Calculated properties

Task: estimate the PET-OMat-S (machine-learned potential) result for Ir2RuTi4 (space group P-1).
Answer: VRH shear modulus G 82.22 GPa, aggregate Young's modulus Y (VRH) 216.2 GPa, maximum zone-centre vibrational frequency of the computational cell 290.8 cm-1, mixing enthalpy with respect to R-3 Ti4Ir3 and R-3 Ti4Ru3 -27.28 meV atom⁻¹, Poisson's ratio νH in the Hill approximation 0.315 and longitudinal acoustic velocity (polycrystalline average) 5.336 km/s

When ZnO (P63mc) is measured, the Young's modulus is 123 GPa (298 K, isotropic average from single-crystal elastic constants). When ZnO (hexagonal, P63mc) is measured, the Poisson's ratio is 0.358 (polycrystal, 293 K). When ZnO (wurtzite, P63mc) is measured, the shear modulus is 46 GPa (single crystal, average computed from measured stiffnesses).
Task: estimate the vdW-DF3-opt2 result for rock-salt ZnO (space group Fm-3m).
Answer: VRH shear modulus G 67.75 GPa, aggregate Young's modulus Y (VRH) 180.6 GPa, single-crystal elastic constant C11 246.6 GPa, single-crystal elastic constant C12 147.0 GPa, single-crystal elastic constant C44 83.29 GPa and Poisson's ratio νH in the Hill approximation 0.333

Task: estimate the DFT-PBEsol result for BrCdI5InRb (space group P1).
Answer: VRH shear modulus G 4.09 GPa, aggregate Young's modulus Y (VRH) 10.92 GPa, maximum zone-centre vibrational frequency of the computational cell 160.9 cm-1, mixing enthalpy with respect to P312 RbCdInBr6 and P312 RbCdInI6 -1.266 meV atom⁻¹, Poisson's ratio νH in the Hill approximation 0.333 and longitudinal acoustic velocity (polycrystalline average) 1.921 km/s

Q: What does MACE-MPA-0 (machine-learned potential) give for AlAs2B3NP (space group Amm2)?
A: The VRH shear modulus G is 60.68 GPa, the aggregate Young's modulus Y (VRH) is 158.0 GPa, the maximum zone-centre vibrational frequency of the computational cell is 571.0 cm-1, the mixing enthalpy with respect to Amm2 B3AlNP3 and Amm2 B3AlNAs3 is 10.84 meV atom⁻¹, the Poisson's ratio νH in the Hill approximation is 0.302 and the longitudinal acoustic velocity (polycrystalline average) is 7.214 km/s.

Task: estimate the PET-OMat-S (machine-learned potential) result for AgIn2Ni2 (space group P3m1).
Answer: VRH shear modulus G 31.13 GPa, aggregate Young's modulus Y (VRH) 84.17 GPa, single-crystal elastic constant C11 135.1 GPa, single-crystal elastic constant C12 86.99 GPa, single-crystal elastic constant C13 60.02 GPa and single-crystal elastic constant C33 169.1 GPa

Q: What does MACE-MPA-0 (machine-learned potential) give for NiRh2Ta (space group I4/mmm)?
A: The VRH shear modulus G is 94.77 GPa, the aggregate Young's modulus Y (VRH) is 249.4 GPa, the single-crystal elastic constant C11 is 305.3 GPa, the single-crystal elastic constant C12 is 195.3 GPa, the single-crystal elastic constant C13 is 182.0 GPa and the single-crystal elastic constant C33 is 299.7 GPa.

Q: What does DFT-PBEsol give for Al3GaSb4 (space group P-43m)?
A: The VRH shear modulus G is 29.35 GPa, the aggregate Young's modulus Y (VRH) is 74.44 GPa, the single-crystal elastic constant C11 is 80.77 GPa, the single-crystal elastic constant C12 is 39.89 GPa, the single-crystal elastic constant C44 is 37.40 GPa and the Poisson's ratio νH in the Hill approximation is 0.268.

Q: What does PET-OMat-S (machine-learned potential) give for GePt2SiZr2 (space group Pmn2_1)?
A: The VRH shear modulus G is 83.08 GPa, the aggregate Young's modulus Y (VRH) is 214.6 GPa, the maximum zone-centre vibrational frequency of the computational cell is 347.8 cm-1, the mixing enthalpy with respect to Pnma ZrPtSi and Pnma ZrPtGe is 0.329 meV atom⁻¹, the Poisson's ratio νH in the Hill approximation is 0.292 and the longitudinal acoustic velocity (polycrystalline average) is 5.071 km/s.